Computed values

When the reaction O-H* + RuO4 → O-RuO3(OH)* at a full inhibitor layer of CF3COOH (bound by CF3COOH + OH* → C2O2F3* + H2O; 3.4 per nm²), less one molecule per cell, on a-SiO2 slab with 4.1 surface OH per nm² (1.45 nm² cell, gas at 10 Pa) is calculated with transition-state theory on HSE06-D3(BJ)//r²SCAN+rVV10 (remark: not checked against measurements; one patch of a glass that a learned potential made; the product can fall back, so it assumes a further step that takes 1 s; the slab has a lower form; with estimated vibrations), the log10 of the site-normalised net rate (s⁻¹) at 150 °C, parallel reactions not considered is -22.1, the log10 of the site-normalised net rate (s⁻¹) at 250 °C, parallel reactions not considered is -20.2 and the log10 of the site-normalised net rate (s⁻¹) at 350 °C, parallel reactions not considered is -18.9.